Simulation summary

r2SCAN+rVV10 run on tetraphosphorus decasulfide (P4S10) (space group P-1) finished: hole mass (at 33° from the normal to the ab plane) = 2.2 m_e, hole mass (at 34° from b) = 4.6 m_e, hole mass (at 45° from c) = 11 m_e
r²SCAN run on Li3(N2H4)(BH4)3 (space group P21) finished: hole mass (along b) = 4.1 m_e, hole mass (at 21° from the normal to the ab plane) = 7.1 m_e, hole mass (at 21° from a) = 7.9 m_e
r2SCAN+rVV10 run on SrPb2CdCl8 (space group P2/m) finished: hole mass (at 15° from [101]) = 0.56 m_e, hole mass (at 16° from [10−1]) = 2.0 m_e, hole mass (along b) = 3.7 m_e
r2SCAN+rVV10 run on TlSbH2Cl8 (space group P-1) finished: hole mass (at 8° from c) = 0.60 m_e, hole mass (at 8° from the normal to the bc plane) = 5.2 m_e, hole mass (at 7° from the normal to the ac plane) = 22 m_e